Calculated properties

1. tin telluride (SnTe$_{3}$) in P4/nmm: r2SCAN meta-GGA B$_{0}$ 45 GPa
2. gadolinium manganese oxide (Gd$_{2}$Mn$_{2}$O$_{7}$) in C2/m, -1.2% uniaxial strain along [100]: PBEsol+DMFT largest long-lived d-shell local moment in the paramagnetic state 2.809 μ_B, largest instantaneous d-shell magnetic moment 3.094 μ_B